r2SCAN predicts that a neutral interstitial H atom in Hf4BN2 [Cmcm, No. 63] (42-atom supercell, referenced to the pure elements) has a formation energy E_f of -0.70 eV.
HSE06 gives a neutral Pd interstitial in Zr3Pd3Zn2Al [Amm2] (27-atom cell, from the pure elements) (remark: doubtful: it includes the strain energy of another functional's geometry) a formation energy E_f of 0.93 eV.
r2SCAN gives a neutral interstitial H atom in Sc4O5 [I4/m, No. 87] (supercell size: 36 atoms, chemical potential limit: Sc-rich) a formation energy E_f of 0.94 eV.
r2SCAN gives a neutral Mg self-interstitial in Mg5Rh4In [P4/mmm, No. 123] (40-atom supercell, referenced to the pure elements) a formation energy E_f of 2.99 eV.
r2SCAN predicts that a neutral La self-interstitial in LaTiO3 [P-1, No. 2] (30-atom supercell, referenced to the pure elements) has a formation energy E_f of 1.02 eV.
PBEsol predicts that a neutral O vacancy (4-fold site) in NaUO4 [R-3m] (24-atom cell, from the pure elements) has a formation energy E_f of 0.00 eV.
r2SCAN+SOC gives the neutral Sr vacancy in SrY3In4 [P4/mmm, No. 123] (32-atom supercell, referenced to the pure elements) a formation energy E_f of 1.42 eV.
r2SCAN+D3(BJ) gives the neutral P vacancy (next to 1 Au, 1 P and 2 Pd) in Pd3AuP8 [R-3, No. 148] (24-atom supercell, referenced to the pure elements) a formation energy E_f of 1.68 eV.
r2SCAN gives the neutral Ru vacancy (14-fold site) in Ru3PtGa4 [R-3m, No. 166] (32-atom supercell, referenced to the pure elements) a formation energy E_f of 0.72 eV.
HSE06 predicts that the neutral Zr vacancy (8-fold site) in Zr5Pb3P [P63/mcm, No. 193] (36-atom supercell, referenced to the pure elements) (remark: doubtful: it includes the strain energy of another functional's geometry) has a formation energy E_f of 2.16 eV.
PBEsol predicts that neutral antisite Pd on the In sublattice (next to 6 In, 4 Ir and 4 Pd) in IrPd3In4 [P4/mmm, No. 123] (32-atom supercell, referenced to the pure elements) has a formation energy E_f of 0.47 eV.
HSE06 predicts that the neutral Pt vacancy (site 4 of 5) in Y2Pt8P [Cm, No. 8] (33-atom supercell, referenced to the pure elements) (remark: doubtful: it includes the strain energy of another functional's geometry) has a formation energy E_f of 2.20 eV.
r2SCAN+D3(BJ)-ATM predicts that the neutral Se vacancy (next to 2 Mo and 1 Nb) in a sheet of NbMoSe4 (36-atom supercell, referenced to the pure elements) has a formation energy E_f of 2.63 eV.
r2SCAN predicts that the neutral O vacancy in RaPdO3 [P63mc, No. 186] (30-atom supercell, referenced to the pure elements) has a formation energy E_f of 2.19 eV.
HSE06 predicts that a neutral interstitial C atom in Ru6Pt [C2/m, No. 12] (supercell size: 35 atoms, chemical potential limit: Ru-rich) (remark: doubtful: it includes the strain energy of another functional's geometry) has a formation energy E_f of -0.17 eV.
r2SCAN gives the neutral Ru vacancy in Ru3Ge7 [Im-3m, No. 229] (supercell size: 40 atoms, chemical potential limit: Ge-rich) a formation energy E_f of 1.35 eV.
r2SCAN predicts that neutral antisite Sb on the As sublattice (site 3 of 3) in In8As7Sb [P-4m2, No. 115] (32-atom supercell, referenced to the pure elements) has a formation energy E_f of 0.40 eV.
HSE06 gives the neutral W vacancy (site 3 of 3) in W2MoN3 [P1, No. 1] (36-atom supercell, referenced to the pure elements) (remark: doubtful: it includes the strain energy of another functional's geometry) a formation energy E_f of -2.30 eV.
HSE06 gives a neutral interstitial N atom in Y4PdGa12 [Im-3m, No. 229] (34-atom supercell, referenced to the pure elements) (remark: doubtful: it includes the strain energy of another functional's geometry) a formation energy E_f of 0.95 eV.
PBEsol gives neutral antisite Co on the Pd sublattice (next to 4 Fe, 6 Ni and 2 Pd) in Fe3CoPd2Ni6 [Pm, No. 6] (24-atom supercell, referenced to the pure elements) a formation energy E_f of 0.10 eV.
r2SCAN gives neutral antisite Al on the Y sublattice in YSc2Al [P4/mmm, No. 123] (32-atom supercell, referenced to the pure elements) a formation energy E_f of -0.18 eV.
HSE06 predicts that the neutral Al vacancy in CaAu2GaAl [P4/nmm, No. 129] (30-atom supercell, referenced to the pure elements) (remark: doubtful: it includes the strain energy of another functional's geometry) has a formation energy E_f of 1.71 eV.
MACE-MPA-0 (machine-learned potential) predicts that the neutral Pd vacancy (site 1 of 5) in ZrPd14Au [P4/mmm, No. 123] (32-atom supercell, referenced to the pure elements) has a formation energy E_f of 1.51 eV.
PBEsol gives a neutral B vacancy in CuB2SnO6 [P-1] (30-atom cell, from the pure elements) a formation energy E_f of 9.24 eV.
PBEsol gives the neutral Pt vacancy in RhPt [P4/nmm, No. 129] (supercell size: 32 atoms, chemical potential limit: Rh-rich) a formation energy E_f of 1.40 eV.
SOGGA gives the neutral Ta vacancy in VTaO4 [I-4m2, No. 119] (30-atom supercell, referenced to the pure elements) (remark: doubtful: it includes the strain energy of another functional's geometry) a formation energy E_f of 3.68 eV.
HSE06 gives a neutral Sc vacancy (12-fold site) in Sc6IrSb2 [P31m] (27-atom cell, from the pure elements) (remark: doubtful: it includes the strain energy of another functional's geometry) a formation energy E_f of 1.88 eV.
LDA predicts that the neutral Sc vacancy (site 2 of 3) in Sc5As4Se [Immm, No. 71] (30-atom supercell, referenced to the pure elements) (remark: doubtful: it includes the strain energy of another functional's geometry) has a formation energy E_f of 4.86 eV.
r2SCAN gives a neutral C vacancy (site 3 of 4) in W3MoC2 [P2/m] (36-atom cell, from the pure elements) a formation energy E_f of 0.71 eV.
HSE06 predicts that neutral antisite Zn on the Au sublattice (site 5 of 5) in Au12AgZn3 [P4/mmm, No. 123] (32-atom supercell, referenced to the pure elements) (remark: doubtful: it includes the strain energy of another functional's geometry) has a formation energy E_f of -0.11 eV.
r2SCAN predicts that the neutral Cu vacancy in Ta3Ru4Cu [Pmmm, No. 47] (32-atom supercell, referenced to the pure elements) has a formation energy E_f of 1.69 eV.
PBEsol+D3(BJ) predicts that a neutral Al-on-Ga antisite in GaAl3P2As2 [P-4m2] (32-atom cell, from the pure elements) (remark: doubtful: it includes the strain energy of another functional's geometry) has a formation energy E_f of -0.32 eV.